Simulation summary

Q: What does r2SCAN ΔSCF on r2SCAN+rVV10 geometries give for an Al atom (in C2H6AlO3; bonded to O and C, and to 3 O of the surface) of the adsorbed product of the step O-AlMe2* + O3 → O-AlMe(OOOMe)* (earlier: AlMe3 monomer binds at O-H and loses Me as CH4) on hydroxylated α-Al2O3(0001), with 15.3 bridging OH per nm² (coverage 0.73 per nm²) (remark: its lab check passed, but had no case like this; its calibration, in a metal, may not carry over; the product may have lower forms)?
A: The core-level Al 2p3/2 binding energy (from the vacuum level of the adsorbate-free surface, calibrated to one measured line) is 77.44 eV.